Computed values

aqueous cleavage of the Si-O bond of Si(CH3)2-O in the ring Si(CH3)2O(SiH2O) (a cluster model of a low-k organosilicate) by acid hydrolysis with H3O⁺, with 3 extra explicit water molecules and 1 M etchant, via an associative route by r2SCAN-D4/SMD//B3LYP-D4 (remark: this method missed its lab check; the change with temperature is unreliable; probably too high, as the hydronium must stay beside the bond) -> log10 k (Eyring, per bond, k in s⁻¹, 80 °C, 1 M etchant) 4.3, log10 k (Eyring, per bond, k in s⁻¹, 160 °C, 1 M etchant) 4.3
clean TiN(100) slab, surface Ti atom (bonded to 5 N, and to O of the adsorbate; level with the adsorbate-free surface's top heavy atom; one of 3 alike) beside the adsorbed product of the step Ti(OiPr)4 → Ti(OiPr)3* + OiPr*, at a coverage of 0.86/nm² by PBEsol ΔSCF on r2SCAN+rVV10 geometries (remark: its lab check passed, but had no case like this; not fully relaxed in its magnetic state; its calibration, in a metal, may not carry over; the product may have lower forms) -> EB(Ti 2p3/2) (EF = 0, calibrated to one experimental line) 454.96 eV
a C dangling bond (backed by three C) near the interface of SiO2 on diamond(111), 0.7 Å into the diamond from interface 2, total charge 0, reaction: C• + H2 → C-H + H by HSE06 (remark: one path at one site in one model; not checked against measurements) -> energy of the initial state with respect to the neutral dangling bond plus free H2 0.20 eV, relative energy of the transition state (zero: separated neutral dangling bond and H2 gas molecule) 0.66 eV, final-state energy on the reaction path, measured from the unreacted neutral dangling bond and isolated H2 0.14 eV, reaction energy ΔEr with non-interacting reactants and non-interacting products 0.02 eV
SiH2F-GeH3 + HO2⁻ reaction in aqueous solution (Si–Ge bond oxidation, SiGe cluster model), extra explicit H2O: 3, etchant: 1 mol/L, path: alternative to lowest found, mechanism: multistep oxidation by DLPNO-CCSD(T)/CBS//B3LYP-D4 plus ωB97M-V/SMD solvation (remark: this method missed its lab check; rough, as a constrained structure stands in for a saddle; ωB97M-V's barriers for Ge and SiGe are far above those from measured etch rates) -> Gibbs energy of activation at 25 °C taken as the largest increase from the reactants or any preceding minimum 31.8 kJ/mol